Q: What does r2SCAN give for InLu2Si2 (Immm, #71)?
A: The formation energy from the elements is -0.64 eV atom⁻¹.

Task: estimate the PET-OMat-S (machine-learned potential) result for Ni3Co2 (Immm, #71).
Answer: Voigt–Reuss–Hill shear modulus 97.33 GPa, aggregate Young's modulus Y (VRH) 249.5 GPa, νH 0.282, vL (polycrystal) 5.952 km s⁻¹, polycrystalline shear wave velocity 3.280 km s⁻¹ and elastic-constant Debye temperature TD 492.5 K
Measurements on Co0.4Ni0.6 (alloy, Fm-3m) find a Young's modulus of 199.07 GPa (film, electrodeposited).